[r²SCAN+rVV10] SrBeI4 in Pnna: computed energy band gap = 3.94 eV
[r²SCAN with the gap of HSE06, with independent particles] ordered BaHf0.5Ti0.5O3 in Fm-3m: largest principal static electronic refractive index n(0) = 2.14, effective single-oscillator energy = 8.3 eV
[DFT-r2SCAN] SrCaHgSn in P4/nmm: volume per atom = 30.1 Å3/atom
[DFT-r2SCAN] ZnGa2SiN4 in I-42m: optical dielectric constant calculated with r2SCAN = 5.12
[DFT-r2SCAN] Ca4Ir6O19 in I23: volume per atom = 12.9 Å3/atom
[DFT-HSE06] Ba6Gd2Te3O18 in R-3m: computed Eg (direct) = 4.66 eV
[DFT-r2SCAN] BeGeN2 in P-4m2: mass per unit volume = 4.95 g/cm^3, E_hull (compound itself excluded from the hull) = -158 meV atom⁻¹, cohesive energy per atom = 5.08 eV/atom
[DFT-r2SCAN] Li6Ni3In5GaO15 in C2/c: maximum magnetic moment on an individual atom = 1.62 μB, Js = 0.00 T, min(E_non-FM) − EFM = -56 meV per magnetic atom